Calculated properties

Formula  Space group  Functional  Elastic Debye temperature [K]
ScZr7  No. 71  DFT (PBEsol)  307.3
RhCo4Ga5  P4/mmm  DFT (PBEsol)  401.8